Task: estimate the GGA-PBEsol result for rhombohedral BiSr$_{2}$SbO$_{6}$ (space group R-3, rhombohedral).
Answer: transverse speed of sound in a polycrystal 2.478 km/s and elastic Debye temperature 338.5 K

Q: What does HSE06+D3(BJ) give for rhombohedral InSe (at 2 GPa)?
A: The calculated band gap is 1.18 eV.
Measurements on InSe (rhombohedral, R3m) at ambient pressure find a band gap of 1.32 eV (indirect).